PBE0-D3(BJ)//ωB97X-D3(BJ) run on NbF5 + HCOOH → Nb(HCOO)F4 + HF (gas-phase protonolysis) (remark: the same calculation in ωB97M-V missed its lab check on transition metals' reaction enthalpies) finished: ΔH of reaction at 298 K = 13.8 kJ/mol
ωB97M(2)//PBE0-D3(BJ) run on gas-phase reaction Mg(dmap)2 + H2O → Mg(OH)(dmap) + Hdmap, dmap: 1-dimethylamino-2-propoxo (remark: not checked against measurements) finished: enthalpy change of the reaction at 298 K = 70.9 kJ/mol